First-principles data

Q: What does r²SCAN+D3 give for Cd(OH)₂·H₂O [Cmc2₁, #36]?
A: The volume is 8.7 Å^3/atom.